TlNiSbCl6 (space group P312); r2SCAN+U+rVV10 shifted to the HSE06 gap; onset of direct absorption at 1 per μm 3.31 eV; calculated onset above band gap 0.19 eV; onset of direct absorption at 10 per μm 4.38 eV; direct absorption at 589 nm 0.00 per μm; efficiency of an ideal solar cell 0.5 μm thick by direct absorption 1.3 %
La2IrPd3Sb4 (space group #115); DFT (r2SCAN); resistivity times mean free path along worst axis 35.7 ×10⁻¹⁶ Ω m²
Tl3VO4 (space group #44); DFT (r2SCAN); hole mass (along b) 0.61 m_e; hole mass (along c) 1.2 m_e; hole mass (along a) 1.8 m_e
TaF5 (space group #62); r2SCAN+rVV10; field gradient Vzz (Ta) -28.7 ×10²¹ V/m²; field gradient's asymmetry (Ta) 0.30; quadrupole coupling size (Ta) 2204 MHz; highest NQR line (Ta) 468 MHz